We ran r2SCAN on an In atom (bonded to 6 O; 3.37 Å from the defect) at an O vacancy (charge +2; the missing O was bonded to 3 In; nearest metals In at 2.0 Å, In at 2.0 Å, In at 2.2 Å, In at 3.4 Å and In at 3.4 Å) in non-crystalline In-Zn oxide of metal composition In:Zn = 2:1 (remark: such values missed their lab check, which had only other elements; a learned potential made the glass) and found that its quadrupole coupling constant C_Q of ¹¹⁵In is 246 MHz and its asymmetry parameter η of the electric field gradient tensor is 0.66.
When an In atom (bonded to 5 O; 3.07 Å from the defect) at interstitial H (charge -1; as H on metal; nearest metals Zn at 1.6 Å, Zn at 1.7 Å, Zn at 2.4 Å, Zn at 2.5 Å and In at 3.1 Å) in amorphous In-Zn oxide (In:Zn = 1:5) is calculated with r2SCAN (remark: such values missed their lab check, which had only other elements; a learned potential made the glass; usually not the lowest form at this charge; the sign means little, as η is near 1), the quadrupole coupling constant C_Q of ¹¹⁵In is -109 MHz and the asymmetry parameter η of the electric field gradient tensor is 0.93.
When an In atom (bonded to 6 O; 3.03 Å from the defect) at an O vacancy holding one H (charge -1; as H on metal; the missing O was bonded to 1 In and 2 Ga; nearest metals Ga at 1.8 Å, Ga at 2.0 Å, In at 2.4 Å, Ga at 2.8 Å and In at 3.1 Å) in non-crystalline In-Ga oxide of metal composition In:Ga = 2:1 is calculated with LAK on r2SCAN geometries (remark: such values missed their lab check, which had only other elements; a learned potential made the glass; it may ionize in a larger cell; metals trap two of the electrons, and in HSE06 such forms are almost never as stable as charge +1), the quadrupole coupling constant C_Q of ¹¹⁵In is -151 MHz.
When an In atom (bonded to 5 O at 2.14 to 2.24 Å) in non-crystalline In-Zn oxide of metal composition In:Zn = 1:1 (defect-free, quenched sample 7) is calculated with HSE06 on r2SCAN geometries (remark: such values missed their lab check, which had only other elements; a learned potential made the glass), the quadrupole coupling constant C_Q of ¹¹⁵In is 245 MHz.